First-principles data

ScGe3Te6 (P312, no. 149); DFT-r2SCAN; net spin moment 0.0 μB/atom
Re2ThSiC (Cmcm, no. 63); DFT-r2SCAN; net spin moment 0.0 μB/atom
NaZr2(PO4)3 (R-3c); r2SCAN+rVV10; net spin moment 0.0 μB/atom
CuSr3O5 (P2/m, no. 10); r2SCAN+U; net spin moment 0.0 μB/atom
Ru2TiGe (P63/mmc); r2SCAN+rVV10; net spin moment 0.0 μB/atom
TiGeAs (P4/nmm, no. 129); DFT-PBEsol; net spin moment 0.0 μB/atom
sulvanite NbCu3Te4; DFT-r2SCAN; net spin moment 0.0 μB/atom
rocksalt aluminum monophosphide; DFT-r2SCAN; net spin moment 0.0 μB/atom